Calculated properties

orthorhombic AlGa3P3Sb (space group Amm2, orthorhombic)
functional: DFT-HSE06
formation enthalpy: -0.44 eV atom⁻¹

rhombohedral GaTi2C (space group R-3m, rhombohedral)
functional: DFT-r2SCAN
formation enthalpy: -0.86 eV atom⁻¹